First-principles data

Calculations on CuGaI₃Cl (P1) with r²SCAN+rVV10 yield a calculated least direct gap of 2.18 eV and a calculated band gap with spin-orbit coupling of 2.05 eV.